formula  system  method  remark  result
bare W(110)  bis(cyclopentadienyl)cobalt adsorbed, 1.13 nm² cell  transition-state theory on optB88-vdW//r2SCAN+rVV10  not checked against measurements; the adsorbed molecule has a nearly broken bond  Arrhenius parameter E_a of molecular desorption at 250 °C 3.62 eV; log10 of the molecular desorption rate constant in s⁻¹ at 150 °C -23.7; log10 of the molecular desorption rate constant in s⁻¹ at 250 °C -15.5; log10 of the molecular desorption rate constant in s⁻¹ at 350 °C -9.9; log10 of the molecular desorption rate constant in s⁻¹ at 450 °C -5.9
methylated amorphous SiO2 (a model of SiOCH), with 2.8 Si-CH3 and 1.4 OH per nm²  benzoic acid adsorbed, 1.45 nm² cell  transition-state theory on rev-vdW-DF2//r2SCAN+rVV10  not checked against measurements; one patch of a glass that a learned potential made; the slab may have a lower form  Arrhenius parameter E_a of molecular desorption at 250 °C 0.71 eV; log10 of the molecular desorption rate constant in s⁻¹ at 150 °C 9.6; log10 of the molecular desorption rate constant in s⁻¹ at 250 °C 11.2; log10 of the molecular desorption rate constant in s⁻¹ at 350 °C 12.3; log10 of the molecular desorption rate constant in s⁻¹ at 450 °C 13.1
(0001)-oriented Ru with a (2×2) superstructure of hcp-bound O (one O per four surface Ru atoms)  aniline adsorbed, 1.01 nm² of surface per supercell  transition-state theory on rev-vdW-DF2//r2SCAN+rVV10  not checked against measurements  Arrhenius parameter E_a of molecular desorption at 250 °C 1.42 eV; log10 of the molecular desorption rate constant in s⁻¹ at 150 °C 0.9; log10 of the molecular desorption rate constant in s⁻¹ at 250 °C 4.2; log10 of the molecular desorption rate constant in s⁻¹ at 350 °C 6.4; log10 of the molecular desorption rate constant in s⁻¹ at 450 °C 7.9
bare TiN(100)  H2O adsorbed on a full inhibitor layer of acetylacetone (enol) (bound by Hacac → C5H7O2* + ½ H2; 3.4 per nm²), 1.78 nm² cell  transition-state theory on optB88-vdW//r2SCAN+rVV10  r2SCAN+rVV10 missed its lab check on layers' densities and losses  Arrhenius parameter E_a of molecular desorption at 250 °C 0.96 eV; log10 of the molecular desorption rate constant in s⁻¹ at 150 °C 5.5; log10 of the molecular desorption rate constant in s⁻¹ at 250 °C 7.7; log10 of the molecular desorption rate constant in s⁻¹ at 350 °C 9.2; log10 of the molecular desorption rate constant in s⁻¹ at 450 °C 10.2
amorphous Si3N4, surface groups: 4.3 NH2/nm² + 4.3 NH/nm²  MoO2Cl2 adsorbed on a full inhibitor layer of butyltrihydroxysilane (bound by Si(nBu)(OH)3 + NH2* → SiC4H11O3* + NH3; 3.4 per nm²), less one molecule per cell,, 1.16 nm² of surface per supercell  transition-state theory on r2SCAN+rVV10  not checked against measurements; one patch of a glass that a learned potential made; the reference layer relaxed to a lower form; the slab has a lower form; with estimated vibrations  Arrhenius parameter E_a of molecular desorption at 400 °C 1.26 eV; log10(A_des / s⁻¹) for molecular desorption at 400 °C 18.1; log10 of the molecular desorption rate constant in s⁻¹ at 250 °C 6.0; log10 of the molecular desorption rate constant in s⁻¹ at 400 °C 8.7; log10 of the molecular desorption rate constant in s⁻¹ at 550 °C 10.4
OH-terminated amorphous Al2O3 (7.2 OH nm⁻²)  bis(tert-butylimido)bis(dimethylamido)molybdenum adsorbed on a full inhibitor layer of acetylacetone (enol) (bound by Hacac + OH* → C5H7O2* + H2O; 3.6 per nm²), less one molecule per cell,, 1.11 nm² of surface per supercell  transition-state theory on rev-vdW-DF2//r2SCAN+rVV10  not checked against measurements; crowded by its periodic images; one patch of a glass that a learned potential made; the slab has a lower form; with estimated vibrations  Arrhenius parameter E_a of molecular desorption at 250 °C 0.81 eV; log10 of the molecular desorption rate constant in s⁻¹ at 150 °C 10.0; log10 of the molecular desorption rate constant in s⁻¹ at 250 °C 11.9
OH-terminated amorphous HfO2 (6.7 OH nm⁻²)  1,2-ethanedithiol adsorbed, 1.19 nm² of surface per supercell  transition-state theory on optB88-vdW//r2SCAN+rVV10  not checked against measurements; one patch of a glass that a learned potential made  Arrhenius parameter E_a of molecular desorption at 250 °C 1.16 eV; log10 of the molecular desorption rate constant in s⁻¹ at 150 °C 3.5; log10 of the molecular desorption rate constant in s⁻¹ at 250 °C 6.1; log10 of the molecular desorption rate constant in s⁻¹ at 350 °C 7.9; log10 of the molecular desorption rate constant in s⁻¹ at 450 °C 9.2